Computed values

r2SCAN gives monoclinic Pb3S2Sn2Te3 in #8 an energy of formation of -0.46 eV/atom.
HSE06 gives triclinic ordered Ba1.5Sr0.5N2Cl in #1 an energy of formation of -1.21 eV/atom.
LDA gives rhombohedral Al2KNbO6 in #146 (remark: doubtful: it includes the strain energy of another functional's geometry) an energy of formation of -2.95 eV/atom.
PBEsol predicts that BeCd3S2Te2 in R3m has an energy of formation of -0.49 eV/atom.
r2SCAN gives monoclinic AlAuCs2H6 in #8 an energy of formation of -0.29 eV/atom.
r2SCAN+SOC predicts that orthorhombic LaPdYZn in #38 has an energy of formation of -0.58 eV/atom.
LAK predicts that tetragonal MoSiW2 in #131 (remark: doubtful: it includes the strain energy of another functional's geometry) has an energy of formation of -0.07 eV/atom.
r2SCAN predicts that LaZn5P in P4/mmm has an energy of formation of 0.02 eV/atom.
SCAN predicts that cubic HfPd6Sn in #225 (remark: doubtful: it includes the strain energy of another functional's geometry) has an energy of formation of -0.68 eV/atom.
PBEsol predicts that RbCdBiBr3Cl3 in P1 has an energy of formation of -1.24 eV/atom.
PBEsol predicts that trigonal N4TaVZr2 in #156 has an energy of formation of -1.47 eV/atom.
vdW-DF-cx gives orthorhombic AuMo in #59 an energy of formation of 0.18 eV/atom.
LDA predicts that trigonal CaRu2S6 in #162 (remark: doubtful: it includes the strain energy of another functional's geometry) has an energy of formation of -0.79 eV/atom.
r2SCAN+rVV10 predicts that tetragonal BaCoP2Pt in #119 has an energy of formation of -0.86 eV/atom.
HSE06 predicts that tetragonal CaCuGe2Mn in #119 has an energy of formation of -0.41 eV/atom.
r2SCAN predicts that Ba2Pd in I4/mmm has an energy of formation of -0.39 eV/atom.